First-principles data

The reaction H2O(g) → OH* + H* (dissociative adsorption) at facing atoms of two dimer rows (bare Si and bare Si) on pristine Si(001)(2×1) (2.36 nm² supercell) was studied in transition-state theory on HSE06-D3(BJ)//r2SCAN+rVV10 (remark: r2SCAN+rVV10 missed its lab check on barriers; a state with two lone dangling bonds may have a lower, spin-polarized form), where its lg(r/s⁻¹) per vacant site for reaction from the gas phase at 400 °C and 1 Torr equals 2.3, its lg(r/s⁻¹) per vacant site for reaction from the gas phase at 600 °C and 1 Torr equals 2.4, its lg(r/s⁻¹) per vacant site for reaction from the gas phase at 800 °C and 1 Torr equals 2.5, its lg(r/s⁻¹) per vacant site for reaction from the gas phase at 1000 °C and 1 Torr equals 2.6, its lg(k/s⁻¹) for passage over the barrier from the adsorbed state at 400 °C equals 6.8 and its lg(k/s⁻¹) for passage over the barrier from the adsorbed state at 600 °C equals 8.2.
The etch step (*O)3SiF + HCl(g) → (*O)2SiClF + *OH (HCl breaking the Si-O back bond) on α-cristobalite SiO2(101) with 4.9 NH2 per 100 Å² (1.63 nm² surface cell) was studied in transition-state theory on r2SCAN+rVV10 (remark: this method missed its lab check on barriers; the surface is metastable, as it has a lower form), where its log10 of the rate of passage through the TS in s⁻¹ per free site from the gas-phase reactant at 1 Torr and 250 °C equals -8.8 and its log10 of the rate of passage through the TS in s⁻¹ per free site from the gas-phase reactant at 1 Torr and 600 °C equals -4.3.
The reaction GeH3SiH3(g) + H* → SiH3* + GeH4(g) (exchange with a surface group; the molecule's Si atom gives one of its own H atoms to the leaving group, and takes the surface's) at a surface Ge atom on Ge(001)-(2×1)-H surface (2.56 nm² surface cell) was studied in transition-state theory on RPBE//r2SCAN+rVV10 (remark: not checked against measurements; a higher saddle may lie on the way; a lower path may exist), where its log rate (base 10, s⁻¹ per free site) with the gas at 1 Torr as the initial state, at 300 °C equals -22.1, its log rate (base 10, s⁻¹ per free site) with the gas at 1 Torr as the initial state, at 400 °C equals -18.3 and its log rate (base 10, s⁻¹ per free site) with the gas at 1 Torr as the initial state, at 500 °C equals -15.5.
The etch step (*N)Si(OH)3 + H2O(g) → *NH + Si(OH)4(g) (H2O breaking the last Si-N back bond; once the site has reacted with 2 H2O) on amorphous Si3N4 surface terminated with 4.3 NH2 and 4.3 NH per nm² (reacting Si initially has nearest neighbors O at 1.63, 1.64 and 1.64 Å and N at 1.71 Å and loses its bond to the one at 1.71 Å, 1.16 nm² cell) was studied in transition-state theory on r2SCAN+rVV10 (remark: this method missed its lab check on barriers; its edge-sharing tetrahedra may be unusually reactive; one patch of a glass that a learned potential made; one site of one small amorphous model; the surface is metastable, as it has a lower form), where its log10 of the rate of passage through the TS in s⁻¹ per free site from the gas-phase reactant at 1 Torr and 25 °C equals -13.1, its log10 of the rate of passage through the TS in s⁻¹ per free site from the gas-phase reactant at 1 Torr and 250 °C equals -6.7, its log10 of the rate of passage through the TS in s⁻¹ per free site from the gas-phase reactant at 1 Torr and 600 °C equals -3.0, its log10 of the rate constant in s⁻¹ for passage from the adsorbed state through the TS at 25 °C equals -12.9, its log10 of the rate constant in s⁻¹ for passage from the adsorbed state through the TS at 250 °C equals -2.0 and its log10 of the rate constant in s⁻¹ for passage from the adsorbed state through the TS at 600 °C equals 3.9.
The reaction GeH4(g) → GeH3* + H* (dissociative adsorption; GeH3 goes to the N atom and H to the Al atom) at two bonded surface atoms (bare Al and bare N) on clean AlN (10-10) (1.23 nm² surface cell) was studied in transition-state theory on ωB97M-V//r2SCAN+rVV10 (remark: r2SCAN+rVV10 missed its lab check on barriers), where its log rate (base 10, s⁻¹ per free site) with the gas at 1 Torr as the initial state, at 1100 °C equals 3.2, its log rate (base 10, s⁻¹ per free site) with the gas at 1 Torr as the initial state, at 1350 °C equals 3.2, its log rate (base 10, s⁻¹ per free site) with the gas at 1 Torr as the initial state, at 1600 °C equals 3.2, its common logarithm of the rate constant in s⁻¹ for the adsorbed reactant to cross the barrier at 1100 °C equals 10.6, its common logarithm of the rate constant in s⁻¹ for the adsorbed reactant to cross the barrier at 1350 °C equals 10.8 and its common logarithm of the rate constant in s⁻¹ for the adsorbed reactant to cross the barrier at 1600 °C equals 10.9.
The etch step CH2F2(g) → CH2F (on 1 As) + F (on 1 In) (CH2F2 breaking its C-F bond) on adsorbate-free InAs(110) (1.57 nm² surface cell) was studied in transition-state theory on rev-vdW-DF2//r2SCAN+rVV10 (remark: not checked against measurements), where its log10 of the rate of passage through the TS in s⁻¹ per free site from the gas-phase reactant at 1 Torr and 25 °C equals -8.5, its log10 of the rate of passage through the TS in s⁻¹ per free site from the gas-phase reactant at 1 Torr and 250 °C equals -4.1, its log10 of the rate of passage through the TS in s⁻¹ per free site from the gas-phase reactant at 1 Torr and 600 °C equals -1.5, its log10 of the rate constant in s⁻¹ for passage from the adsorbed state through the TS at 25 °C equals -2.1, its log10 of the rate constant in s⁻¹ for passage from the adsorbed state through the TS at 250 °C equals 3.9 and its log10 of the rate constant in s⁻¹ for passage from the adsorbed state through the TS at 600 °C equals 7.1.
Within transition-state theory on HSE06-D3(BJ)//r2SCAN+rVV10, the reaction Si-H* + AlMe3 → Si-AlMe2* + CH4 (ligand exchange on a hydrogen-ended surface) on 4H-SiC(0001), with one H on each top Si atom (0.98 nm² supercell) (remark: not checked against measurements; on the hexagonally stacked one of this polytype's two terraces) is found to have a lg(r/s⁻¹) per vacant site for reaction from the gas phase at 100 °C and 1 Torr of -15.6, a lg(r/s⁻¹) per vacant site for reaction from the gas phase at 200 °C and 1 Torr of -12.4, a lg(r/s⁻¹) per vacant site for reaction from the gas phase at 300 °C and 1 Torr of -10.3, a lg(r/s⁻¹) per vacant site for reaction from the gas phase at 400 °C and 1 Torr of -8.8, a lg(k/s⁻¹) for passage over the barrier from the adsorbed state at 100 °C of -10.0 and a lg(k/s⁻¹) for passage over the barrier from the adsorbed state at 200 °C of -5.4.
Within transition-state theory on HSE06-D3(BJ)//r2SCAN+rVV10, the reaction SnH4(g) + H* → SnH3* + H2(g) (exchange with a surface group; the two bonds swap partners) at a surface Sn atom next to Ge on Ge(001)-(2×1)-H surface (2.56 nm² surface cell) (remark: not checked against measurements) is found to have a log rate (base 10, s⁻¹ per free site) with the gas at 1 Torr as the initial state, at 300 °C of -6.0, a log rate (base 10, s⁻¹ per free site) with the gas at 1 Torr as the initial state, at 400 °C of -4.6, a log rate (base 10, s⁻¹ per free site) with the gas at 1 Torr as the initial state, at 500 °C of -3.6, a common logarithm of the rate constant in s⁻¹ for the adsorbed reactant to cross the barrier at 300 °C of 0.8, a common logarithm of the rate constant in s⁻¹ for the adsorbed reactant to cross the barrier at 400 °C of 2.5 and a common logarithm of the rate constant in s⁻¹ for the adsorbed reactant to cross the barrier at 500 °C of 3.7.